Q: What does WC give for Ba2Pt (space group R-3m)?
A: The electronic DOS in a window of about ±0.2 eV centered on the Fermi energy is 0.503 states/eV per atom and the mean carrier speed at the Fermi energy is 4.328 10⁵ m/s.

Q: What does HSE06 give for tetragonal caesium lead bromide (CsPbBr$_{3}$) (space group #127) ((001) in-plane biaxial strain of +1.2%)?
A: The ε$_{⊥}$ (normal to the (001) plane) is -0.600 %.

Task: estimate the PBEsol+DMFT result for tetragonal VIr$_{2}$Zn (space group #123).
Answer: maximum PM-phase persistent d-shell moment 0.260 Bohr magnetons, largest unscreened (instantaneous) d-shell local moment 1.800 Bohr magnetons and quasiparticle mass enhancement 1.179

Q: What does r²SCAN give for hexagonal Ti$_{3}$Co$_{3}$Si$_{2}$Ge (space group #174)?
A: The electronic DOS in a window of about ±0.2 eV centered on the Fermi energy is 0.683 states/eV per atom.

Task: estimate the HISS result for NbCo2 (space group P63/mmc) (-1% uniaxial strain along [0001]).
Answer: net magnetic moment μ 1.5 μ_B/atom

Task: estimate the SevenNet-0 (machine-learned potential) result for monoclinic MnFe$_{5}$CoGe (space group #10) (P2/m-type order, 32% pairs of dissimilar atoms).
Answer: mean atomic volume 12 Å^3/atom

Q: What does PBEsol give for rhombohedral Ga$_{6}$AlN$_{3}$As$_{4}$ (space group #160) (lattice fixed to that of Ga$_{6}$AlN$_{3}$P$_{4}$)?
A: The electronic DOS in a window of about ±0.4 eV centered on the Fermi energy is 0.097 states/eV per atom.

Task: estimate the r²SCAN result for monoclinic Sn$_{2}$Si$_{4}$GeC (space group #6) (shear strain of +3.38% between the [001] and [010] directions).
Answer: calculated band gap 0.0 eV

Task: estimate the revTPSS result for orthorhombic TiCu$_{3}$Al$_{8}$ (space group #21).
Answer: electronic DOS in a window of about ±0.4 eV centered on the Fermi energy 0.405 states/eV per atom

Task: estimate the HSE06 result for monoclinic Lu$_{2}$SSe$_{2}$ (space group #12) (Immm ordered phase).
Answer: mean atomic volume 26 Å^3/atom

Task: estimate the r²SCAN result for tetragonal In$_{2}$BP$_{2}$As (space group #119).
Answer: elastic tensor component C$_{33}$ 150.2 GPa, elastic tensor component C$_{44}$ 43.14 GPa, Poisson's ratio (Voigt–Reuss–Hill average) 0.293, H$_{V}$ (empirical estimate) 5.881 GPa, v$_{L}$ (polycrystal) 5.195 km/s and speed of sound (shear waves, polycrystal) 2.811 km/s

Q: What does HSE06+D3(BJ) give for monoclinic SbAs$_{5}$S$_{3}$Se$_{6}$ (space group #8) (-1.5% uniaxial deformation along [100])?
A: The calculated band gap is 0.9 eV.

Q: What does PBEsol give for GaAl5P6 (space group P31m) (-0.5% uniaxial strain along [11-20])?
A: The total energy per atom referenced to zero strain is 0.208 meV atom⁻¹ and the uniaxial tensile stress (negative in compression) is -0.624 GPa.

Task: estimate the MACE-MPA-0 (machine-learned potential) result for trigonal Ti$_{2}$WPt$_{3}$ (space group #156) (P = 9 GPa).
Answer: mean atomic volume 15 Å^3/atom

Task: estimate the PET-OMat-S (machine-learned potential) result for cubic MnCo$_{2}$ (space group #227).
Answer: K$_{0}$ 157 GPa

Q: What does HSE06 give for quartz-type germanium(IV) oxide (-2% uniaxial deformation along [0001]) (remark: doubtful)?
A: The hole conductivity effective mass (directional harmonic mean) is 3.367 m₀.

Task: estimate the PBEsol result for rhombohedral IrSn (space group #166).
Answer: v$_{L}$ (polycrystal) 4.120 km/s, speed of sound (shear waves, polycrystal) 1.880 km/s and θ$_{D}$ from elastic constants 242.8 K

Q: What does HISS give for CaOsCoC2 (space group I-4m2)?
A: The lowest Γ-point phonon frequency excluding acoustic modes (imaginary reported as negative) is 89.63 cm-1.

Q: What does SevenNet-l3i5 (machine-learned potential) give for tetragonal Mg$_{2}$Co$_{2}$Ge (space group #127)?
A: The mean atomic volume is 15 Å^3/atom.

Q: What does LDA give for Li2RhGa (space group F-43m) (-1.2% biaxial strain in the (001) plane)?
A: The electronic DOS in a window of about ±0.2 eV centered on the Fermi energy is 0.329 states/eV per atom and the mean carrier speed at the Fermi energy is 7.678 10⁵ m/s.

Task: estimate the r2SCAN+rVV10 result for monoclinic Ta$_{2}$CdBr$_{6}$ (space group #12) (remark: doubtful: it includes the strain energy of another functional's geometry).
Answer: enthalpy of formation -1.0 eV per atom

Q: What does r²SCAN give for orthorhombic SrPbGeSe$_{4}$ (space group #40)?
A: The calculated minimum vertical band gap is 1.980 eV.

Q: What does PBEsol give for tetragonal Sr$_{2}$Pd$_{4}$As$_{3}$ (space group #119)?
A: The enthalpy of formation is -0.8 eV per atom.

Q: What does PBEsol give for hexagonal U$_{2}$NiZnSn$_{2}$ (space group #187)?
A: The electronic DOS in a window of about ±0.2 eV centered on the Fermi energy is 1.446 states/eV per atom, the spin polarization near the Fermi level is 34.67 % and the highest spin moment of any atom is 1.841 Bohr magnetons.